Within DFT (r2SCAN), an O atom (bonded to 1 In, 1 Ga and 2 Zn; 3.10 Å from the defect) at interstitial H (charge -1; as H on metal; nearest metals Zn at 1.7 Å, In at 2.0 Å, Zn at 2.1 Å, Ga at 2.7 Å and Ga at 3.4 Å) in amorphous InGaZnO4 (cooled at 270 K/ps) (remark: not checked against measurements; a learned potential made the glass; usually not the lowest form at this charge; without the cell's charged background, about 0.2 eV higher per unit of positive charge; with the core hole its sign may differ) is found to have an initial-state ΔBE(O 1s) vs. the O mean in the defect-free film of 0.65 eV and an initial-state O 1s core-level binding energy shift relative to the same atom in the defect-free structure of 0.07 eV.
Within DFT (r2SCAN), an O atom (bonded to 2 In and 2 Zn; 3.36 Å from the defect) at interstitial H (charge +1; as a hydroxyl; nearest metals Zn at 2.5 Å, Zn at 2.7 Å, Zn at 2.8 Å, In at 2.9 Å and Ga at 3.6 Å) in amorphous multicomponent oxide with In, Ga and Zn cations in a mole ratio of 4:2:3 (remark: not checked against measurements; a learned potential made the glass; without the cell's charged background, about 0.2 eV higher per unit of positive charge; with the core hole its sign may differ) is found to have an initial-state ΔBE(O 1s) vs. the O mean in the defect-free film of 0.44 eV and an initial-state O 1s core-level binding energy shift relative to the same atom in the defect-free structure of 0.38 eV.